Computed values

HfZr3S8 [P-4m2] by PBEsol → atomic volume 19.9 Å³/atom
LaGe2TaO8 [I-4m2] by PBE → atomic volume 13.0 Å³/atom
WVGe2 [Pmm2] by PET-OMAD-S (machine-learned potential) → atomic volume 14.8 Å³/atom
HfSeTe [P3m1], external pressure of 2 GPa by LDA → atomic volume 24.5 Å³/atom
ordered SnS1.25Se0.75 [Cm], uniaxially strained by -3% along [010] by PET-OMAD-S+D3(BJ) (machine-learned potential) → atomic volume 21.8 Å³/atom
Pb2BaAs2O8 [P1], (010) biaxial strain, ε = -1% by SevenNet-l3i5 (machine-learned potential) → atomic volume 16.2 Å³/atom
ordered Cd0.5Zn0.5O [P3m1], (0001) biaxial strain, ε = -0.5% by PBEsol → atomic volume 13.9 Å³/atom
ordered Mg0.5Zn0.5Cl2 [C2/m], (100) biaxial strain, ε = +2.4% by PBE+D3(BJ) → atomic volume 22.3 Å³/atom